{"compound": "Sb3AsNb4O16", "space_group": "P1, #1", "method": "GGA-PBEsol", "ΔE_f [eV per atom]": -2.13}